Computed values

1. Sr2Ir3AgSn4 (P-4m2), Cu substituting for Ag, 1 in 4: DFT-r2SCAN D(E) averaged from about 0.4 eV below to about 0.4 eV above EF 0.573 states/eV per atom